Mn2GaGe [I4mm] | r2SCAN+rVV10 | magnetic moment: 1.7 μB per atom
rhombohedral Al3VZr2 [R-3m] | r2SCAN+SOC | magnetic moment: 0.2 μB per atom
tetragonal Co2Lu [I41/amd] | HSE06 | magnetic moment: 0.7 μB per atom
NdGeBi [Cmcm] | PBEsol | magnetic moment: 1.1 μB per atom
tetragonal MnCrCaP2 [I-4m2], -1.5% (100) biaxial strain | r²SCAN | magnetic moment: 0.9 μB per atom
hexagonal Ga2Co3Sr [P6/mmm] | AM05 (remark: doubtful) | magnetic moment: 0.3 μB per atom
LiFeF6 [P312] | HSE06 | magnetic moment: 0.4 μB per atom
TiV3 [P4/mmm], on the lattice of TiNb3 | LDA | magnetic moment: 0.0 μB per atom
Ti4Cd3 [P6/mmm] | r²SCAN (remark: doubtful) | magnetic moment: 0.0 μB per atom
cubic AlCoIrHf [F-43m] | MN12-SX | magnetic moment: 0.2 μB per atom
rhombohedral ScGdO2 [R-3m] | LDA+U | magnetic moment: 1.8 μB per atom
MnCuPtAu [Pmmm], on the lattice of MnIrPtAu | AM05 | magnetic moment: 0.0 μB per atom
tetragonal CoMoEuP2 [I-4m2] | PBEsol | magnetic moment: 1.4 μB per atom
Cu2MoBr6 [R-3] | LDA | magnetic moment: 0.2 μB per atom
tetragonal Ni8Nb [I4/mmm] | PBEsol | magnetic moment: 0.1 μB per atom
cubic SnMn [P213], with the lattice vectors of MnGe | r²SCAN | magnetic moment: 1.1 μB per atom